Computed values

The reaction [C2H3O2]* + AlMe2(OiPr) → Me* + [C2H3O2]AlMe(OiPr)* (AlMe2(OiPr) = isopropoxodimethylaluminium) at a full inhibitor layer of acetic acid (bound by AcOH + OH* → C2H3O2* + H2O; 5.4 per nm²), less one molecule per cell, on amorphous Al2O3 with 7.2 OH/nm² (1.11 nm² supercell) was studied in r²SCAN+rVV10 (remark: an unconfirmed saddle; one patch of a glass that a learned potential made; the reference layer relaxed to a lower form; the slab has a lower form), where its reacting Al-O distance at the transition state (shorter of two) equals 1.84 Å, its reacting Al-O distance at the transition state (longer of two) equals 1.99 Å, its reacting C-Al distance at the transition state (shorter of two) equals 2.16 Å and its reacting C-Al distance at the transition state (longer of two) equals 2.28 Å.